At the TASK on r2SCAN geometries level, Zn2SnO4 (P4122) with Zr at 1.5×10²¹ cm⁻³ on 12.5% of Sn sites (periodic array of neutral dopants, at the undoped r2SCAN lattice, no spin-orbit coupling) (remark: not checked against measurements) shows a doped-to-undoped conduction band velocity ratio at the filling level for one electron per dopant, corrected for supercell band folding of 1, an unfolded conduction band (CB) weight at the Fermi level for an electron density equal to the dopant density of 93 %, a Zr character of the conduction band at the Fermi level corresponding to one electron per dopant of 1.0 % and a host CB weight on the substitution site before doping (at EF for one electron per dopant) of 3.1 %.